r2SCAN meta-GGA predicts that the Ta_C defect in 4H-silicon carbide (P63mc, No. 186) (site 2a, first coordination shell 4 × Si, average site–Si distance 1.89 Å) (remark: this charge state isn't settled) has a minimum Ta–C interatomic distance in charge state +3 of 2.11 Å and an off-center displacement of Ta (charge state +3) of 1.37 Å.